1. rearranged form of fluorinated wurtzite ZnO(10-10), with F, recoil ejection of O from the surface, kick along the outward normal to the O atom, which has 4 O-Zn bonds to the surface and lies 1.75 Å below the highest atom, 1.34 nm² cell at 0 K: DFT (r2SCAN) mean length of its O-Zn bonds to the surface (before the kick) 1.99 Å, Bader charge of the kicked O (before the kick) -1.25 e, mean Bader charge of the Zn bonded to it (before the kick) 1.35 e